Computed values

According to r2SCAN+U, TlCr2F6 (C2) has an energy of formation of -2.65 eV per atom.